Within r²SCAN+rVV10, Im-3m Cr(100) on Cmce KO(010) is found to have a d_min (film–substrate) of 2.08 Å and an interface dipole Δ of 3.11 eV.
Within r²SCAN+rVV10, Ba₂BiSbO₆ (011̄2) deposited on PbF₄ (001) is found to have a d_min (film–substrate) of 2.10 Å.
Within r²SCAN+rVV10, NiMnSb (110) deposited on TaAs (001) is found to have a d_min (film–substrate) of 2.40 Å and a Φ(NiMnSb) − Φ(TaAs) of 0.20 eV.
P21/m Ir4Si5(001) on P42/mnm MgF2(100) was studied in r²SCAN+rVV10, where its d_min (film–substrate) equals 1.73 Å and its interface dipole Δ equals 0.44 eV.
Within r²SCAN+rVV10, IrO₂ (100) deposited on cubic ZnS (110) is found to have a d_min (film–substrate) of 1.94 Å and an interface dipole Δ of 0.76 eV.
RuO₂ (100) deposited on CdO (100) was studied in r²SCAN+rVV10, where its d_min (film–substrate) equals 1.93 Å and its interface dipole Δ equals 1.31 eV.
Pm-3m LiTl(100) on P63mc ZnO(11-20) was studied in r²SCAN+rVV10, where its d_min (film–substrate) equals 1.80 Å and its interface dipole Δ equals -1.50 eV.
SmRh (110) deposited on cubic GeTe (110) was studied in r²SCAN+rVV10, where its d_min (film–substrate) equals 2.46 Å and its interface dipole Δ equals -1.19 eV.
PrCd (100) deposited on hexagonal Si₃N₄ (101̄0) was studied in r²SCAN+rVV10, where its d_min (film–substrate) equals 2.41 Å and its interface dipole Δ equals -2.08 eV.
P6/mmm SrAg5(10-10) on C2/c SrGa4O7(100) was studied in r²SCAN+rVV10, where its d_min (film–substrate) equals 2.35 Å and its interface dipole Δ equals -2.11 eV.
Within r²SCAN+rVV10, NiSb (101̄1) deposited on SrGa₄O₇ (110) is found to have a d_min (film–substrate) of 1.83 Å and an interface dipole Δ of 0.55 eV.
ScSb (100) deposited on monoclinic ZrO₂ (111) was studied in r²SCAN+rVV10, where its d_min (film–substrate) equals 2.03 Å and its interface dipole Δ equals 0.77 eV.